Calculated properties

| compound | space group | method | result | experimental value |
|---|---|---|---|---|
| Ag2ZrSeS2 | C2/m | DFT (r2SCAN) | E_hull 78 meV/atom; cohesive energy Ec 4.20 eV/atom; calculated density 5.43 g/cm^3 | - |
| rhombohedral Ti2Ni3In2 | R-3m | DFT (r2SCAN) | zz component of the Ti electric-field-gradient tensor in its principal axis system 4.17 ×10²¹ V/m²; EFG asymmetry parameter η at the Ti site 0.00; Ti quadrupolar coupling constant CQ (absolute value) 24.9 MHz; frequency of the uppermost Ti NQR line 5.34 MHz; zz component of the In electric-field-gradient tensor in its principal axis system -2.46 ×10²¹ V/m²; EFG asymmetry parameter η at the In site 0.00 | - |
| orthorhombic NaLaPd2In4 | Amm2 | DFT (r2SCAN) | ε1 at 633 nm -2.4; dielectric loss factor ε″ at 633 nm wavelength 17 | - |
| bixbyite-type aluminum oxide | - | hybrid DFT (HSE06) | calculated band gap Eg 7.3 eV | Al2O3 (phase not stated): band gap = 8.8 eV (direct) |
| trigonal Ca6AgIn2 | P-3m1 | DFT (r2SCAN) | N(EF) 0.17 per eV per atom | - |
| tetragonal NaAcW2O8 | I-4 | DFT (r2SCAN) | volume per atom 15 Å3/atom | - |
| cubic YCu4Au | F-43m | DFT (r2SCAN) | CIELAB lightness L* 77; CIELAB a* -8; b* coordinate in CIELAB colour space -3; colour coordinate C* (CIELAB) 9 | - |
| LaPd4Bi | F-43m | DFT (r2SCAN) | formation energy -0.6 eV/atom | - |